First-principles data

a bilayer of α-In2Se3-type In2S3 (fourfold side down) on α-In2Se3-type In2S3 (fourfold side up) in AcBbA AbBcA stacking, under a vertical pressure of 1 GPa, sites lettered from the bottom, anions in capitals by optB86b-vdW (remark: not checked against measurements; a layer's own planes slip at some shifts, so it may keep its form only by symmetry) -> energy (enthalpy) relative to AcBbA BcCaB stacking 152.12 meV per unit cell, d_int (distance between the layers' facing atomic planes) 3.513 angstrom